crystal & case & functional & remark & result \\
\hline
gas-phase dissociative ionization e⁻ + GeEtCl3 → GeEtCl2⁺ + Cl + 2 e⁻ & - & PBE0-D3(BJ)//ωB97X-D3(BJ) & not checked against measurements & thermochemical threshold at 0 K 11.49 eV \\
clean Si(001)-2×1 & band of the Si-Si stretch of SiH2 bonded to C and Si (mixed with the motion of the slab's own bonds; one mode per cell) at the reacting site after the step SiH3CH3(g) → SiH2CH3* + H* (at the two atoms of one dimer (bare Si and bare Si)), 2.4 nm² cell & DFT-PBEsol & not checked against measurements; the product may have lower forms & IR intensity per cell with the field normal to the surface 0.5 km/mol \\
amorphous SiO₂ with a surface OH density of 4.1 nm⁻² & Si atom (in C4H11O3Si; bonded to 3 O, and to O of the surface) of the adsorbed product of the step O-Si(OEt)3* + H2O → O-Si(OH)(OEt)2* + EtOH (earlier: Si(OEt)4 binds at O-H and loses OEt as EtOH), coverage 0.69 per nm² & r2SCAN ΔSCF on r2SCAN+rVV10 geometries & not checked against measurements; one small patch, and a learned potential made the glass; the surface is metastable, as it has a lower form; the product may have lower forms & core-level Si 2p3/2 binding-energy shift (relative to Si bonded to 4 O in gaseous Si(OEt)4) 0.66 eV; initial-state part of the Si 2p3/2 shift (relative to Si bonded to 4 O in gaseous Si(OEt)4) 1.08 eV; final-state (screening) part of the Si 2p3/2 shift (relative to Si bonded to 4 O in gaseous Si(OEt)4) -0.42 eV \\
corundum (aluminum oxide) & oxygen divacancy, charge +1, spin 1/2, about Ci symmetry, nucleus: Al with 5 O at 1.84 to 1.95 Å, with the most spin, mean of 2 alike & DFT-HSE06 & the isotropic part lacks core polarization & ²⁷Al isotropic hyperfine coupling constant 139 MHz; b(²⁷Al) = (A∥ − A_iso)/2 11.4 MHz \\